According to r²SCAN, CsRu2As2 (cesium ruthenium arsenide) [I4/mmm, tetragonal] has a phonon contribution to the resistivity at T = 300 K along the best-conducting axis of 22.79 micro-ohm cm.
At the GGA-PBEsol level, TaFeRu2 [Fm-3m] shows a phonon contribution to the resistivity at T = 300 K along the best-conducting axis of 16.25 micro-ohm cm, a mean current spin polarization ⟨P⟩ (e-ph scattering only) of 29 %, an abs(mean current spin polarization), e–ph scattering only of 29 % and a largest phonon-limited transport spin polarisation along any direction of 29 %.
At the r²SCAN level, the La-Y-Au compound LaYAu2 [Amm2, orthorhombic] shows a phonon contribution to the resistivity at T = 300 K along the best-conducting axis of 28.32 micro-ohm cm, a resistivity anisotropy ρ_max/ρ_min of 1.37, a phonon contribution to the resistivity at 77 K (Ziman formula, r2SCAN meta-GGA) of 6.74 micro-ohm cm, a temperature coefficient of the phonon-limited resistivity at 300 K in r2SCAN of 0.343 % per K, a Drude relaxation time at 300 K (r2SCAN) of 11.7 fs and a ħω_p (r²SCAN) of 3.62 eV.
According to GGA-PBEsol, AuIn2 [Fm-3m] has a phonon contribution to the resistivity at T = 300 K along the best-conducting axis of 7.71 micro-ohm cm, a resistivity anisotropy ρ_max/ρ_min of 1.00, a Ziman resistivity ρ_e-ph at T = 77 K of 1.65 micro-ohm cm, a relative temperature coefficient of the electron-phonon resistivity, d(ln ρ)/dT, at 300 K of 0.34 % per K, an electron mean free time in the Drude model at 300 K of 11.6 fs and a plasma frequency (PBEsol) of 7.39 eV.
According to GGA-PBEsol, MgAg [I41/amd] has a phonon contribution to the resistivity at T = 300 K along the best-conducting axis of 3.80 micro-ohm cm, a resistivity anisotropy ρ_max/ρ_min of 1.90 and a line resistivity at 8 nm linewidth and 300 K (square cross-section) of 16.3 micro-ohm cm.
At the GGA-PBEsol level, the Li-Pt-Ga compound Li2PtGa [F-43m, cubic] shows a phonon contribution to the resistivity at T = 300 K along the best-conducting axis of 8.46 micro-ohm cm, a resistivity anisotropy ρ_max/ρ_min of 1.00, a Ziman resistivity ρ_e-ph at T = 77 K of 1.45 micro-ohm cm, a relative temperature coefficient of the electron-phonon resistivity, d(ln ρ)/dT, at 300 K of 0.37 % per K, an electron mean free time in the Drude model at 300 K of 10.5 fs and a plasma frequency (PBEsol) of 7.44 eV.
According to GGA-PBEsol, the Li-Mg-Pd compound LiMgPd2 [Fm-3m, cubic] has a phonon contribution to the resistivity at T = 300 K along the best-conducting axis of 3.09 micro-ohm cm, a resistivity anisotropy ρ_max/ρ_min of 1.00, a Ziman resistivity ρ_e-ph at T = 77 K of 0.53 micro-ohm cm, a relative temperature coefficient of the electron-phonon resistivity, d(ln ρ)/dT, at 300 K of 0.37 % per K, an electron mean free time in the Drude model at 300 K of 37.6 fs and a plasma frequency (PBEsol) of 6.48 eV.
According to GGA-PBEsol, RhTe2 (rhodium telluride) [C2/m, monoclinic] has a phonon contribution to the resistivity at T = 300 K along the best-conducting axis of 17.80 micro-ohm cm, a resistivity anisotropy ρ_max/ρ_min of 5.65, a Ziman resistivity ρ_e-ph at T = 77 K of 4.40 micro-ohm cm, a relative temperature coefficient of the electron-phonon resistivity, d(ln ρ)/dT, at 300 K of 0.357 % per K, an electron mean free time in the Drude model at 300 K of 35.2 fs and a plasma frequency (PBEsol) of 2.30 eV.